* CaLa$_{2}$N$_{2}$ (Immm): r2SCAN permittivity at 633 nm (ε1) 3.0, permittivity at 633 nm (ε2) 3.6
* Ba3AlO4F (Pnma): r2SCAN volume 17.1 Å³ per atom
* Ba$_{2}$ScMoO$_{6}$ (P4$_{2}$/mnm): r²SCAN+U electron mass (in the ab plane) 0.56 m_e, electron mass (along c) 12 m_e
* Mg$_{15}$In (P-6m2): r2SCAN resistivity times mean free path along worst axis 13.9 ×10⁻¹⁶ Ω m²
* NH$_{4}$HPO$_{3}$F (P-1): r²SCAN + spin-orbit coupling r2SCAN gap with the coupling 6.30 eV
* Pd6GaGe (P4/mmm): r2SCAN absorption of a small sphere in water (400 to 700 nm) 11 μm²/μm³, absorption of a small sphere in water (700 to 1350 nm) 2.7 μm²/μm³
* Sr(BF4)3 (P63/m): HSE06 sizes of the largest moments within atomic spheres (F) 0.16 μB
* LaRhPdIn (P-3m1): r2SCAN width of hyperbolic range 0.00 eV, mean interband ε2 from 800 to 2500 nm 34
* Fe3AuN (Pm-3m, No. 221): r2SCAN calculated band gap with spin-orbit coupling 0.00 eV
* Fe$_{2}$Co$_{3}$Ge (P-3m1): r2SCAN colour CIELAB (L*) 79, colour CIELAB (a*) 2, colour CIELAB (b*) 2, colour CIELAB (C*) 3
* CoGaAlO4 (P4122): r²SCAN+U mean Bader basin volume (Co) 10.9 Å³, mean Bader basin volume (Ga) 7.0 Å³, mean Bader basin volume (Al) 3.2 Å³, mean Bader basin volume (O) 12.1 Å³
* Ba$_{2}$AgAl$_{3}$Sn$_{4}$ (P-4m2): r2SCAN mean Bader charge (Ba) 1.27 e, mean Bader charge (Ag) -0.43 e, mean Bader charge (Al) 0.80 e, mean Bader charge (Sn) -1.13 e
* Ca$_{2}$Fe$_{7}$O$_{11}$ (C2/m): r²SCAN+U electrons per atom (filled shells, Fe 3d) 5.9, band centre from the valence band top (filled shells, Fe 3d) -5.75 eV, electrons per atom (filled shells, O 2p) 5.2, band centre from the valence band top (filled shells, O 2p) -4.44 eV
* Co3(SeO3)3·H2O (P-1): r²SCAN+U electrons per atom (filled shells, O 2p) 5.0, band centre from the valence band top (filled shells, O 2p) -3.59 eV
* Mo2Ir2PtB5 (Imm2): r2SCAN permittivity at 633 nm (ε1) 1.6, permittivity at 633 nm (ε2) 21
* Zr$_{5}$Sb$_{3}$O (P6$_{3}$/mcm): r2SCAN states at the Fermi level 0.41 per eV per atom